We ran ωB97M-V//ωB97X-D3(BJ) on gaseous CBr⁻ (triplet, anion of: bromomethylidyne radical) (remark: the singlet is spin-contaminated, so the true gap is probably about twice this) and found that its Eel(S = 0) − Eel(S = 1) is 0.53 eV. We ran ωB97M-V//ωB97X-D3(BJ) on gaseous Nb(OMe)2⁺ (triplet, cation of: dimethoxoniobium) (remark: the singlet is spin-contaminated, so the true gap is probably about twice this) and found that its Eel(S = 0) − Eel(S = 1) is 0.34 eV.